r2SCAN+rVV10 on rescaled rev-vdW-DF2 geometries gives the Ni_Al point defect in the uppermost plane of the Al-terminated (110) facet of γ-TiAl (Miller indices refer to the four-atom cell) (remark: the same calculation in rev-vdW-DF2 missed its lab check on pure metals; the slab may have a lower magnetic state) a Ni-for-Al replacement energy (reference states: ferromagnetic solid for Ni, elemental solid for Al) of 0.57 eV and an energy of segregation from the corresponding site 5.5 Å deep to this site (negative if favorable) of -0.01 eV.
RPBE on rescaled rev-vdW-DF2 geometries predicts that C in place of one Rh atom 3.7 Å below the Rh(100) surface (C relaxes off the site) (remark: the same calculation in rev-vdW-DF2 missed its lab check on pure metals) has a C-on-Rh formation energy E_form (chemical potentials: gas-phase CH4 − 2 H2 for C, elemental solid for Rh) of 3.63 eV.
RPBE on r2SCAN geometries gives W-for-Ta substitution in amorphous Ta4N5 (site average) (remark: not checked against measurements; a learned potential made the glass) an E_f of the substitutional defect relative to bulk W and bulk Ta of 1.61 eV.
RPBE on rescaled rev-vdW-DF2 geometries predicts that substitutional W at the Al site 2.2 Å below the Al/Rh-terminated RhAl(110) surface (remark: the same calculation in rev-vdW-DF2 missed its lab check on pure metals) has a substitution energy E_sub (W on the Al site, elemental solid reference states) of 2.62 eV and an energy of segregation from the corresponding site 4.3 Å deep to this site (negative if favorable) of -0.63 eV.
PBEsol on r2SCAN geometries gives Mo on Ti's site in amorphous Ti47N33O20 (mean over sites) (remark: not checked against measurements; a learned potential made the glass) an E_f of the substitutional defect relative to bulk Mo and bulk Ti of 2.37 eV.
rev-vdW-DF2 gives substitutional I on one Si site 4.4 Å below the Si-terminated (112) surface of tetragonal WSi2 (remark: this method missed its lab check on pure metals) a substitution energy of I for Si (I referenced to gas-phase HI minus ½ H2, Si to solid Si) of 4.02 eV.
RPBE on rescaled rev-vdW-DF2 geometries gives the Ta_Si defect in the first atomic layer of Si-terminated t-MoSi2(112) (remark: the same calculation in rev-vdW-DF2 missed its lab check on pure metals) a substitution energy E_sub (Ta on the Si site, elemental solid reference states) of 1.36 eV and an energy of segregation from the corresponding site 4.4 Å deep to this site (negative if favorable) of -0.20 eV.
r2SCAN+rVV10 on rescaled rev-vdW-DF2 geometries gives titanium replacing one ruthenium atom in the topmost atomic plane of the aluminum/ruthenium-terminated (110) surface of RuAl (remark: the same calculation in rev-vdW-DF2 missed its lab check on pure metals; the slab may have a lower magnetic state) a substitution energy E_sub (Ti on the Ru site, elemental solid reference states) of -0.75 eV and an energy of segregation from the corresponding site 4.2 Å deep to this site (negative if favorable) of -0.62 eV.
BEEF-vdW on rescaled rev-vdW-DF2 geometries gives C-doped stepped Mo(321) (one substitutional dopant in the top plane) (off-site relaxation of C) (remark: the same calculation in rev-vdW-DF2 missed its lab check on pure metals) a C-on-Mo formation energy E_form (chemical potentials: gas-phase CH4 − 2 H2 for C, elemental solid for Mo) of 0.96 eV and an energy of segregation from the corresponding site 4.0 Å deep to this site (negative if favorable) of -2.93 eV.
r2SCAN+rVV10 on rescaled rev-vdW-DF2 geometries gives substitutional W at the Ni site 4.0 Å below the Ni/Si-terminated NiSi(111) surface (axis convention b < a < c) (remark: the same calculation in rev-vdW-DF2 missed its lab check on pure metals) an incorporation energy of W in place of Ni with respect to crystalline W and ferromagnetic crystalline Ni of 2.03 eV.
PBEsol on r2SCAN geometries gives Mo-for-W substitution in amorphous Ni55W45 (site average) (remark: not checked against measurements; a learned potential made the glass; only 1 site gave a value) an E_f of the substitutional defect relative to bulk Mo and bulk W of -0.07 eV.
RPBE on rescaled rev-vdW-DF2 geometries predicts that substitutional Pt at the Al site 2.2 Å below the Al/Ir-terminated IrAl(110) surface (remark: the same calculation in rev-vdW-DF2 missed its lab check on pure metals) has a substitution energy E_sub (Pt on the Al site, elemental solid reference states) of 3.01 eV and an energy of segregation from the corresponding site 4.4 Å deep to this site (negative if favorable) of -0.33 eV.